DFT results

ωB97M-V//r2SCAN+rVV10 gives the reaction Ge2H6(g) + H* → GeH3* + GeH4(g) (exchange with a surface group; the molecule's Ge atom gives one of its own H atoms to the leaving group, and takes the surface's) at a surface Si atom on H-covered Si(111) (1.15 nm² cell) (remark: not checked against measurements; the saddle covers only part of the step) an E$_{a}$ from the adsorbed state of 1.62 eV, a TS energy vs. separated reactants of 1.34 eV, a reverse barrier from the adsorbed products of 1.75 eV and an energetic span δE, max(E$_{j}$ − E$_{i}$) with state j after state i, desorption included of 1.62 eV.
optB88-vdW//r2SCAN+rVV10 predicts that the reaction Ru(PhEt)(Et-chd) → Ru(PhEt)* + Et-chd (Ru(PhEt)(Et-chd) = (1-ethyl-1,4-cyclohexadiene)(ethylbenzene)ruthenium) at a full inhibitor layer of acetic acid (bound by AcOH + OH* → C2H3O2* + H2O; 3.4 per nm²), less one molecule per cell, on amorphous SiO$_{2}$ film surface with an areal OH density of 4.1/nm² (1.45 nm² cell) (remark: not checked against measurements; crowded by its periodic images; from a constrained structure, not a true saddle; one patch of a glass that a learned potential made; the constraint may raise the top; the slab has a lower form; the true top may be higher) has an activation barrier relative to the adsorbed state of 2.55 eV.
RPBE//r2SCAN+rVV10 predicts that the reaction HfCpCl3 → C5H4Cl3Hf* + H* (by C-H scission, with the H going to the surface's N; HfCpCl3 = trichloro(cyclopentadienyl)hafnium) on bare TiN(100) (1.16 nm² cell) (remark: r2SCAN+rVV10 missed its lab check on barriers) has an activation barrier relative to the adsorbed state of 1.16 eV and an apparent activation energy relative to the separated reactants of 1.01 eV.
ωB97M-V//r2SCAN+rVV10 gives the reaction CH3O3S* + H* → MeSO3H at a full inhibitor layer of methanesulfonic acid (bound by MeSO3H + NH2* → CH3SO3* + NH3; 3.4 per nm²) on amorphous Si3N4 with 4.3 NH2 and 4.3 NH per nm² (1.16 nm² cell) (remark: r2SCAN+rVV10 missed its lab check on layers' densities and losses; a lower path may exist; its edge-sharing tetrahedra may be unusually reactive; one patch of a glass that a learned potential made; the slab has a lower form) an energy barrier to reaction of 3.28 eV.
r2SCAN+rVV10 gives the reaction Si-O + H2O → Si-OH + H-O of one molecule with one Si-O bond in MgSiO$_{3}$ (amorphous) (at one 1.71 Å bond picked for a low product, with the attacked Si bonded to 4 O, and the leaving O to 2 Si and 1 Mg at angles of 112° and 112° to the bond) (remark: barely checked against measurements; a learned potential made the glass; other bonds change too; probably about 0.2 eV too low, to judge by coupled cluster on molecules; the search is unsure in glasses with a metal; includes the molecule's move from another atom, where it may react more easily) an E$_{act}$ with respect to the molecule's most favorable state next to the bond of 2.46 eV.
RPBE//r2SCAN+rVV10 gives the reaction O-H* + MoO2Cl2 → O-MoO2Cl* + HCl (first ligand exchange) on anatase TiO$_{2}$(001) surface hydroxylated with 4.7 singly coordinated (terminal) OH per nm² (1.28 nm² cell) (remark: r2SCAN+rVV10 missed its lab check on barriers; a more strongly bound state lies off this path) an E$_{a}$ from the adsorbed state of 0.61 eV and an energetic span δE, max(E$_{j}$ − E$_{i}$) with state j after state i, desorption included of 0.64 eV.
r2SCAN+rVV10 predicts that the reaction Ge2H6(g) → GeH3* + GeH3* (dissociative adsorption) at the two atoms of one dimer (bare Ge and bare Ge) on Ge(001)-(2×1):Cl surface, apart from the reacting sites (2.56 nm² cell) (remark: this method missed its lab check on barriers; a lower path may exist) has an E$_{a}$ from the adsorbed state of 1.03 eV, a TS energy vs. separated reactants of 0.17 eV and a barrier for the reverse reaction of 2.40 eV.
optB88-vdW//r2SCAN+rVV10 predicts that the reaction Si-H* + GeH4 → Si-GeH3* + H2 on (2×1)-reconstructed Si$_{0.5}$Ge$_{0.5}$(100) with each dimer atom capped by one H (1.22 nm² cell) (remark: r2SCAN+rVV10 missed its lab check on barriers; one random arrangement of the alloy; other bonds change too) has an activation barrier relative to the adsorbed state of 2.12 eV and an apparent activation energy relative to the separated reactants of 1.85 eV.
rev-vdW-DF2//r2SCAN+rVV10 predicts that the reaction InCH3(g) + H* → InH(CH3)* (insertion in a surface bond) at a surface P atom on H-capped In$_{0.5}$Ga$_{0.5}$P(001)-2×2 (one H on each dimer, 1.28 nm² cell) (remark: not checked against measurements; one random arrangement of the alloy) has an E$_{a}$ from the adsorbed state of 0.72 eV, a TS energy vs. separated reactants of -0.02 eV and a barrier for the reverse reaction of 0.96 eV.
ωB97M-V//r2SCAN+rVV10 gives the reaction N-H* + B2H6 → N-B2H5* + H2 on amorphous Si2N2O with 1.7 NH2, 3.4 OH and 3.4 NH per nm² (1.18 nm² cell) (remark: r2SCAN+rVV10 missed its lab check on barriers; a lower path may exist; its edge-sharing tetrahedra may be unusually reactive; one patch of a glass that a learned potential made; other bonds change too; the slab has a lower form) an activation barrier relative to the adsorbed state of 1.52 eV, an apparent activation energy relative to the separated reactants of 1.10 eV and a largest on-path barrier, referenced to a local minimum along the path of 1.57 eV.
r2SCAN+rVV10 predicts that the reaction BH2* → BH* + H* (decomposition of an adsorbed fragment; the group's H moves to a surface C atom that is bonded to its site) at two bonded surface atoms (Si-BH2 and bare C) on otherwise H-covered 4H-SiC(11$\bar{2}$0) (1.07 nm² cell) (remark: this method missed its lab check on barriers; other bonds change too; the surface rearranged as it relaxed) has an E$_{a}$ from the start of the path of 1.92 eV and a barrier for the reverse reaction of 1.04 eV.
HSE06-D3(BJ)//r2SCAN+rVV10 predicts that the etch step *ZrF4 + HCl(g) → *ZrF4-Cl + H (on 1 O) (HCl splitting its H-Cl bond) on fluorinated monoclinic ZrO2(-111), with 18.0 F per nm² (at a site with one Zr that starts bonded to O at 1.97, O at 1.99, O at 2.24, F at 2.02, F at 2.07, F at 2.16 and F at 2.36 Å, 1.33 nm² cell) (remark: not checked against measurements; a lower path may exist; the saddle may be that of another motion; the surface is metastable, as it has a lower form) has an E$_{a}$ (from the adsorbed state) of 1.49 eV, an E$_{TS}$ (relative to separated reactants) of 1.04 eV and an effective barrier (largest energy rise from an earlier to a later state along the pathway) of 1.50 eV.
HSE06-D3(BJ)//r2SCAN+rVV10 gives the reaction C4H12NOSi* + H2 → C4H13NOSi + H* at a full inhibitor layer of bis(dimethylamino)dimethylsilane (bound by SiMe2(NMe2)2 + H* → SiC4H12N* + C2H7N; 1.4 per nm²) on OH-covered Cu$_{2}$O(100) (5.6 bridging OH per nm²), a model for native Cu oxide (1.43 nm² cell) (remark: r2SCAN+rVV10 missed its lab check on layers' densities and losses) an activation barrier relative to the adsorbed state of 0.96 eV, an apparent activation energy relative to the separated reactants of 0.92 eV, an energy of the adsorbed products relative to the separated reactants of 0.75 eV, a reaction energy from the separated reactants to the separated products of 1.05 eV and a desorption energy of the gaseous by-product of 0.30 eV.
ωB97M-V//r2SCAN+rVV10 gives the reaction O-H* + MoO2Br2 → O-MoO2Br* + HBr on amorphous HfO$_{2}$ film surface with an areal OH density of 6.7/nm² (1.19 nm² cell) (remark: r2SCAN+rVV10 missed its lab check on barriers; one patch of a glass that a learned potential made) an activation barrier relative to the adsorbed state of 1.07 eV and an apparent activation energy relative to the separated reactants of -0.98 eV.
rev-vdW-DF2//r2SCAN+rVV10 gives the ligand transfer F* + HBr → Br* + HF, which hands Br to a top Ga atom (originally bonded to 3 F and 2 O) on (010) surface of fluorinated β-Ga$_{2}$O$_{3}$, 11.6 F atoms/nm² (1.37 nm² cell) (remark: r2SCAN+rVV10 missed its lab check on barriers; the barrier may be largely the molecule's release from another site; the surface is metastable, as it has a lower form) an E$_{a}$ from the adsorbed state of 0.12 eV, an E$_{TS}$ relative to the separated reactants of -0.48 eV, a reverse barrier from the adsorbed products of 0.95 eV and a highest overall barrier between any state and a later state, with the desorption step counted of 0.84 eV.
HSE06-D3(BJ)//r2SCAN+rVV10 gives the reaction C3H7Cl2Si* + H2 → C3H8Cl2Si + H* at a full inhibitor layer of trichloro(propyl)silane (bound by Si(nPr)Cl3 + H* → SiC3H7Cl2* + HCl; 2.7 per nm²) on amorphous Al2O3 with 7.2 OH per nm² (1.11 nm² cell) (remark: r2SCAN+rVV10 missed its lab check on layers' densities and losses; a higher saddle may lie on the way; one patch of a glass that a learned potential made; other bonds change too; the slab has a lower form) an activation barrier relative to the adsorbed state of 2.07 eV and an apparent activation energy relative to the separated reactants of 1.94 eV.
HSE06-D3(BJ)//r2SCAN+rVV10 gives the reaction N-H* + HfCp2Me2 → N-Hf(C5H5)2Me* + CH4 (HfCp2Me2 = bis(cyclopentadienyl)dimethylhafnium) on AlN(0001) with 75% of the surface Al atoms bearing NH$_{2}$ and 25% bearing NH$_{3}$ (1.00 nm² cell) (remark: r2SCAN+rVV10 missed its lab check on barriers; a higher saddle may lie on the way; an approximate top, which may be no true saddle; the polar slab has an unscreened field; the saddle may be that of another motion) an activation barrier relative to the adsorbed state of 2.41 eV and an apparent activation energy relative to the separated reactants of 1.67 eV.
optB88-vdW//r2SCAN+rVV10 predicts that the reaction C2H5* + H2O → C2H6 + OH* at a full inhibitor layer of iodoethane (bound by EtI → C2H5* + I*; 2.7 per nm²) on bare Cu(111) slab (1.48 nm² cell) (remark: r2SCAN+rVV10 missed its lab check on layers' densities and losses) has an activation barrier relative to the adsorbed state of 0.49 eV, an apparent activation energy relative to the separated reactants of 0.44 eV, an energy of the adsorbed products relative to the separated reactants of -1.25 eV, a reaction energy from the separated reactants to the separated products of -0.83 eV and a desorption energy of the gaseous by-product of 0.41 eV.
RPBE//r2SCAN+rVV10 predicts that the reaction Zn (adatom) + Ga (top layer) → Zn (top layer) + Ga (adatom) (an adatom's exchange into the top layer) on clean (110)-oriented GaAs surface (1.35 nm² cell) (remark: not checked against measurements) has a ΔE‡ of 1.09 eV and a barrier for the reverse reaction of 0.94 eV.